DFT results

CoBaO$_2$ (space group No. 152), neutral missing cobalt atom (VCo), 36-atom simulation cell by r²SCAN (remark: doubtful) => calculated electronic gap between occupied and empty levels 0.000 eV
TiTa2NbC4 (space group I-4m2), (100) surface, 8.8 Å film by r²SCAN => surface energy per unit area 1.63 J/m^2